First-principles data

crystal  symmetry  case  theory  remark  result
Mo₂TaSbN₂  P4mm  (1 1 0) surface plane, 8.7 Å thick film  PBEsol  -  density of states within about 0.2 eV of the Fermi level 0.462 states/eV per atom
ordered InP₀.₅Sb₀.₅  P3m1  -  PBE  -  density of states within about 0.2 eV of the Fermi level 0.055 states/eV per atom
CoMn  P6̄m2  (112̄0) surface plane, 4.9 Å thick film  PBEsol  doubtful  density of states within about 0.2 eV of the Fermi level 1.759 states/eV per atom; spin polarisation near the Fermi level -17.34 %; largest spin moment on one atom 3.097 μB
1T-TaS₂  -  2D sheet, 2-layer stack  LDA  -  density of states within about 0.2 eV of the Fermi level 0.486 states/eV per atom
CrMo₂  I4/mmm  -  rVV10  -  density of states within about 0.2 eV of the Fermi level 0.714 states/eV per atom; mean Fermi velocity 5.657 10⁵ m/s
TaHf₂S₅Se  Cm  -  PBE+D3(BJ)  -  density of states within about 0.2 eV of the Fermi level 0.293 states/eV per atom
PtRu₂  Immm  (0 1 0) surface plane, 5.7 Å thick film  r²SCAN  -  density of states within about 0.2 eV of the Fermi level 1.343 states/eV per atom
NbSe2  R-3m  sheet, 3 layers  LDA  -  density of states within about 0.2 eV of the Fermi level 0.579 states/eV per atom
ZrHf₂Se₃Te₃  Cm  -  PBE+D3(BJ)  -  density of states within about 0.2 eV of the Fermi level 0.215 states/eV per atom
Ti₂CN  P3̄m1  -  r²SCAN  -  density of states within about 0.2 eV of the Fermi level 0.371 states/eV per atom; mean Fermi velocity 4.182 10⁵ m/s
Al₂CuCo  P4/mmm  (1 1 0) surface plane, 6.1 Å thick film  vdW-DF-cx  -  density of states within about 0.2 eV of the Fermi level 0.580 states/eV per atom; spin polarisation near the Fermi level -8.08 %
NiAl  C2/m  (100) surface, 16.0 Å film  PBEsol  -  density of states within about 0.2 eV of the Fermi level 0.571 states/eV per atom
hcp Li  P63/mmc  (0001) surface, 7.6 Å film  rSCAN  -  density of states within about 0.2 eV of the Fermi level 0.499 states/eV per atom
Ga₂Li₃  R3̄m  (0001) surface plane, 9.2 Å thick film  r²SCAN  -  density of states within about 0.2 eV of the Fermi level 0.403 states/eV per atom
Al₄TaTi  Amm2  (0 1 0) surface plane, 5.9 Å thick film  PBEsol  -  density of states within about 0.2 eV of the Fermi level 0.646 states/eV per atom
TiTa₂C₃  Immm  -  PBE  -  density of states within about 0.2 eV of the Fermi level 0.310 states/eV per atom